Simulation summary

Task: estimate the HSE06 ΔSCF on r2SCAN+rVV10 geometries result for a Sb atom (in C6H18BiClSbSi2; bonded to 2 Si and Bi) of the adsorbed product of the step O-BiCl2* + Sb(SiMe3)3 → O-BiCl(Sb(SiMe3)2)* + SiMe3Cl (earlier: BiCl3 binds at O-H and loses Cl as HCl) on α-cristobalite SiO<sub>2</sub>(101) surface with 4.9 single silanol groups per nm² (surface concentration Γ = 0.61 nm⁻²) (remark: its lab check passed, but had no case like this; its calibration, in a metal, may not carry over; the product may have lower forms; less sure, as electrons probably drifted into a level that the hole pulls down).
Answer: binding energy E<sub>b</sub> of the antimony 3d5/2 level with respect to the vacuum level of the surface without adsorbates (calibrated to one measured line) 533.21 eV

Q: What does r2SCAN ΔSCF on r2SCAN+rVV10 geometries give for a Sb atom (bonded to 3 N, and to 2 Cu of the surface) of intact adsorbed Sb(NMe2)3 on bare Cu(111) (coverage 1.14 per nm²) (remark: its lab check passed, but had no case like this; its calibration, in a metal, may not carry over)?
A: The Sb 3d5/2 BE (vs. E<sub>F</sub>, one-point calibration to experiment) is 527.91 eV.